Simulation summary

DFT-r2SCAN predicts that Al4AuSi2Y in R-3m has an unscreened Drude plasma frequency ħω_p of 4.15 eV, a smallest eigenvalue of the unscreened plasma frequency tensor of 2.13 eV, a ħω of the lowest plasmon of 15.51 eV, a solar absorptivity of the opaque material of 49 %, a VLT (10 nm film) of 19 % and a hyperbolic bandwidth of 0.14 eV.

DFT-r2SCAN predicts that ZrPt6Zn in P4/mmm has an unscreened Drude plasma frequency ħω_p of 4.50 eV, a smallest eigenvalue of the unscreened plasma frequency tensor of 4.21 eV, a ħω of the lowest plasmon of 21.65 eV, a solar absorptivity of the opaque material of 41 %, a VLT (10 nm film) of 14 % and a hyperbolic bandwidth of 0.00 eV.

DFT-r2SCAN gives AgBi2Zr6 in P-62m an unscreened Drude plasma frequency ħω_p of 2.83 eV, a smallest eigenvalue of the unscreened plasma frequency tensor of 1.59 eV, a ħω of the lowest plasmon of 15.75 eV, a solar absorptivity of the opaque material of 46 %, a VLT (10 nm film) of 24 % and a hyperbolic bandwidth of 0.00 eV.

DFT-r2SCAN gives Hf6NbSn2 in P-62m an unscreened Drude plasma frequency ħω_p of 2.35 eV, a smallest eigenvalue of the unscreened plasma frequency tensor of 1.80 eV, a ħω of the lowest plasmon of 16.95 eV, a solar absorptivity of the opaque material of 42 %, a VLT (10 nm film) of 21 % and a hyperbolic bandwidth of 0.00 eV.

DFT-r2SCAN predicts that AgAu4Ga3La2 in P-4m2 has an unscreened Drude plasma frequency ħω_p of 4.19 eV, a smallest eigenvalue of the unscreened plasma frequency tensor of 3.18 eV, a ħω of the lowest plasmon of 11.21 eV, a Q_LSP (−ε′/ε″) at 633 nm of 0.57, a solar absorptivity of the opaque material of 37 % and a VLT (10 nm film) of 34 %.

DFT-r2SCAN predicts that CuMgPd6 in P4/mmm has an unscreened Drude plasma frequency ħω_p of 5.95 eV, a Q_LSP (−ε′/ε″) at 633 nm of 0.62, a solar absorptivity of the opaque material of 29 %, a VLT (10 nm film) of 25 %, a hyperbolic bandwidth of 0.00 eV and a mean imaginary part of the interband dielectric function from 800 to 2500 nm of 35.

DFT-r2SCAN gives Al2CuFe2 in R-3m an unscreened Drude plasma frequency ħω_p of 3.39 eV, a smallest eigenvalue of the unscreened plasma frequency tensor of 2.19 eV, a ħω of the lowest plasmon of 17.38 eV, a solar absorptivity of the opaque material of 43 %, a VLT (10 nm film) of 21 % and a hyperbolic bandwidth of 0.00 eV.

DFT-r2SCAN gives Ca4CuMg3 in P4/mmm an unscreened Drude plasma frequency ħω_p of 5.18 eV, a smallest eigenvalue of the unscreened plasma frequency tensor of 5.00 eV, a ħω of the lowest plasmon of 9.89 eV, a Q_LSP (−ε′/ε″) at 633 nm of 0.89, a solar absorptivity of the opaque material of 29 % and a VLT (10 nm film) of 46 %.